Calculations on a pair made of a S-on-N substitution and a Cd-on-Ga substitution in hexagonal gallium nitride (charge +1, spin 1/2, about C1 symmetry, nucleus: Ga with 4 N at 1.92 to 1.96 Å, 5.21 Å from the atom with the most spin) with HSE06 hybrid DFT (remark: the isotropic part lacks core polarization) yield a ⁶⁹Ga principal hyperfine coupling constant (smallest in magnitude) of -21.2 MHz, an intermediate-magnitude principal value of the ⁶⁹Ga hyperfine tensor of -29.1 MHz and a largest-magnitude principal value of the ⁶⁹Ga hyperfine tensor of -30.7 MHz.